DFT results

Crystal & Case & Functional & Remark & Lowest-energy charge state with the Fermi level at the Al0.25Ga0.75N valence band edge [e] & Favored charge state under n-type-limit conditions, E_F = E_C of Al0.25Ga0.75N [e] \\
\hline
a Ga vacancy with added 2 H near the interface of Si3N4 on the polar faces of Al0.25Ga0.75N & 3.2 Å into the Al0.25Ga0.75N from interface 1, the metal face, (0001), of Al0.25Ga0.75N against Si3N4 & TASK & one site in one model; shallow levels aren't counted & 0.00 & -1 \\